formula & case & theory & remark & segregation energy from a substitutional site in bulk RuAl (negative if bound) (most stable site) [eV] \\
\hline
Cu substituting for Ru at the Σ3 (111)[1-10] symmetric tilt grain boundary in CsCl-type RuAl & one solute atom per 0.62 nm² & DFT (PBEsol) & not checked against measurements & 0.03 \\